Calculated properties

BiCu2BS4 [I-4] / hybrid DFT (HSE06) / atomic volume: 19.1 A^3/atom
Re25Cd4 [I-43m], no spin / DFT (r2SCAN) / E_form: 0.14 eV/atom
ordered In0.8Al0.2As [I-4m2] / hybrid DFT (HSE06) / atomic volume: 27.3 A^3/atom
Sn2GeO6 [Pbcn] / DFT (r2SCAN) / atomic volume: 10.9 A^3/atom
Ni8IrAl8Si2 [R-3m] / DFT (r2SCAN) / total magnetic moment per atom: 0.00 μB per atom
CaCdHf2O6 [Pmc21], (010) surface / DFT (r2SCAN) / surface energy per unit area: 1.39 J m⁻²
Fe3Si (triiron silicide) [P63/mmc], (10-10) face, slab: large / learned potential, on a structure that it relaxed and DFT didn't / ML-potential ΔE_ads(COOH) on the ML-relaxed, not DFT-relaxed, structure: -0.65 eV / ML-potential ΔE_ads(HCOO) on the ML-relaxed, not DFT-relaxed, structure: -1.46 eV / MLIP adsorption energy difference (COOH minus HCOO) on an MLIP-relaxed structure without DFT relaxation: 0.81 eV
Au3Zn [I4/mmm], (114) surface / DFT (r2SCAN) / surface energy per unit area: 0.91 J m⁻²
Ba2Ir9Al9 [P4/nmm] / r2SCAN+rVV10 / E_form: -0.89 eV/atom
Sr3Sc2O5Te [P4/mmm], start: r²SCAN / G₀W₀@r2SCAN / minimum direct G0W0 band gap (r2SCAN starting point): 4.31 eV / smallest vertical gap minus band gap by single-shot GW on r2SCAN orbitals: 0.20 eV
NbIrSi2 [Pbam], elements: metals / DFT (r2SCAN) / minimum anti-site pair energy: 1.94 eV
Na2V(PO4)2 [P-3] / r2SCAN+U (remark: the magnetic order is undecided) / total magnetic moment per atom: 0.08 μB per atom